DFT results

DFT (LDA) predicts that YAgTe2 (space group P-421m) has an energy of formation of -0.9 eV per atom.

AM05 predicts that TiOF (space group R-3m) (+0.5% biaxial strain in the (0001) plane) has a net moment of 0.3 μB per atom.

In experiments on KNbO3 (Amm2), the static permittivity is 700 (293 K, approximate value). DFT-PBE gives rhombohedral perovskite KNbO3 a static permittivity of 28.

revPBE+D3(BJ) gives Sn5Ge11 (space group P3m1) (at 2 GPa) a calculated band gap of 0.0 eV.

DFT-r2SCAN gives RbAgSe (space group F-43m) (remark: doubtful: the cell is unstable against strain in DFT) an elastic constant C11 of 43.19 GPa, an elastic constant C12 of 18.99 GPa and an elastic constant C44 of -410.1 GPa.

rev-vdW-DF2 predicts that MoSeTe (space group P-6m2) ((0001) plane strained biaxially by +3.6%) has a lowest optical phonon at the zone centre (negative if imaginary) of 23.64 cm⁻¹.

MACE-MPA-0 (machine-learned potential) predicts that Mn5Co3Pt2 (space group P4/mmm) has a lowest optical phonon at the zone centre (negative if imaginary) of 63.98 cm⁻¹.

PBE+D3(BJ) gives InTe (space group P63/mmc) ((0001) plane strained biaxially by -3.6%) a strain normal to the (0001) plane of 2.007 %.